MACE-MPA-0 (machine-learned potential) predicts that In3N2As in Imm2 has a formation enthalpy of 0.05 eV atom⁻¹.
PBE predicts that Pd6Ge2Si in P-62c has a formation enthalpy of -0.57 eV atom⁻¹.
MS2 predicts that AgIn4 in Ccce (remark: doubtful: it includes the strain energy of another functional's geometry) has a formation enthalpy of 0.02 eV atom⁻¹.
SevenNet-l3i5 (machine-learned potential) gives cubic strontium titanate (relaxed from Pm-3m) a formation enthalpy of -3.14 eV atom⁻¹. Experiment gives it a formation enthalpy of -398.9 kcal/mol.